With PBE+D3(BJ), we obtain for a neutral vacant S site (site 1 of 4) in S4TaW (P-3m1) (simulation box of 36 atoms) an electronic density of states near the Fermi level (within about 0.4 eV) of 0.285 states/eV per atom. With LDA, we obtain for I substituting for S (site 1 of 5) in Mg4CdS5 (R3m) (20% I) a theoretical width of the largest electronic gap close to E_F of 1.121 eV and a theoretical energy of the lowest unoccupied state relative to the highest occupied state of 0.000 eV.